Computed values

[HSE06 on r2SCAN+rVV10 geometries] rock salt AlN with Li on 4.17% of the cation sites and V on 4.17% of the cation sites, stress-free, one quasi-random Al44Li2V2N48 cell (remark: not checked against measurements): highest filled level relative to the wurtzite phase's (aligned at the anions) = 0.24 eV, lowest empty level relative to the wurtzite phase's (aligned at the anions) = -0.48 eV
[HSE06 on r2SCAN+rVV10 geometries] cubic rocksalt (B1) Al₀.₆₇Sc₀.₃₃N with 8.33% gadolinium substitution on the cation sublattice, fully relaxed Al₂₈Sc₁₆Gd₄N₄₈ supercell, one special quasi-random structure (remark: not checked against measurements; 4f levels left out): highest filled level relative to the wurtzite phase's (aligned at the anions) = 1.02 eV, lowest empty level relative to the wurtzite phase's (aligned at the anions) = -1.19 eV
[HSE06 on r2SCAN+rVV10 geometries] vacancy-compensated Ge-doped rocksalt AlN (Ge on 6.25% and vacancies on 2.08% of all cation sites), fully relaxed Al₄₄Ge₃N₄₈ supercell, one special quasi-random structure (remark: not checked against measurements): highest filled level relative to the wurtzite phase's (aligned at the anions) = -0.53 eV, lowest empty level relative to the wurtzite phase's (aligned at the anions) = 0.13 eV
[HSE06 on r2SCAN+rVV10 geometries] planar-constrained hexagonal h-AlN with 45.8% of the cations replaced by Sc, fully relaxed Al₂₆Sc₂₂N₄₈ supercell, one special quasi-random structure (remark: not checked against measurements): highest filled level relative to the wurtzite phase's (aligned at the anions) = 1.15 eV, lowest empty level relative to the wurtzite phase's (aligned at the anions) = -0.57 eV
[HSE06 on r2SCAN+rVV10 geometries] cubic rocksalt (B1) GaN with 16.7% erbium substitution on the cation sublattice, fully relaxed Ga₄₀Er₈N₄₈ supercell, one special quasi-random structure (remark: not checked against measurements; 4f levels left out): highest filled level relative to the wurtzite phase's (aligned at the anions) = 0.56 eV, lowest empty level relative to the wurtzite phase's (aligned at the anions) = -0.05 eV
[HSE06 on r2SCAN+rVV10 geometries] sphalerite-structure Al₀.₆₇Sc₀.₃₃N:Y (8.33 at.% of cations), fully relaxed Al₂₈Sc₁₆Y₄N₄₈ supercell, one special quasi-random structure (remark: not checked against measurements): highest filled level relative to the wurtzite phase's (aligned at the anions) = 0.00 eV, lowest empty level relative to the wurtzite phase's (aligned at the anions) = -0.66 eV
[HSE06 on r2SCAN+rVV10 geometries] zinc blende AlN with Ti on 4.17% of the cation sites and C on 4.17% of the anion sites, stress-free, one quasi-random Al46Ti2C2N46 cell (remark: not checked against measurements): highest filled level relative to the wurtzite phase's (aligned at the anions) = -0.04 eV, lowest empty level relative to the wurtzite phase's (aligned at the anions) = -0.96 eV
[HSE06 on r2SCAN+rVV10 geometries] rocksalt-structured AlN with 25% of its cation sites taken by Zn and 25% by Zr, fully relaxed Al₂₄Zn₁₂Zr₁₂N₄₈ supercell, one special quasi-random structure (remark: not checked against measurements): highest filled level relative to the wurtzite phase's (aligned at the anions) = -0.02 eV, lowest empty level relative to the wurtzite phase's (aligned at the anions) = -0.36 eV